W3ReSe8 [P-6m2, #187], at 6 GPa by PBE+D3(BJ) (remark: doubtful: the average over energy may be far from the value at the Fermi level itself, and can even change the other way) => mean density of states in a window of roughly ±0.4 eV centred on EF 0.237 states/eV per atom
Mn2P2S3Se3 [Cm, #8], -1.5% biaxial strain in the (001) plane by rev-vdW-DF2 => longest P–X distance (X = first-shell neighbor) 2.230 angstrom, strain along the (001) plane normal 0.709 %